Simulation summary

Compound  Symmetry  System  Functional  Calculated E_gap [eV]
AlBN2  P-4m2  +1.5% biaxial strain in the (110) plane, other dimensions held  DD-r²SCANH  5.1
Cu1 F6 Na1  R-3m  at 1.5 GPa  M06  3.0